Calculations on a gallium dopant on a silicon site (Ga_Si) (site 2 of 2) in ordered Sn1.5Si1.5N4 (#5) (1 in 6) with DFT (LDA) (remark: doubtful: it includes the strain energy of another functional's geometry) yield a substitution energy of 2.45 eV.
With DFT-PBEsol, we obtain for the (100) surface of AlCuAg (#107) (6.3 Å film) an E_vac − E_F of 4.09 eV.
With rVV10, we obtain for an antimony dopant on a selenium site (Sb_Se) (site 4 of 4) in TaZr2HfSe8 (#12) (1 in 16) (remark: doubtful) a substitution energy of 2.18 eV.
With r2SCAN+SOC, we obtain for an arsenic dopant on a sulfur site (As_S) in Ag3SbS2Se2 (#5) (1 in 8) (remark: doubtful: it includes the strain energy of another functional's geometry) a substitution energy of 1.18 eV.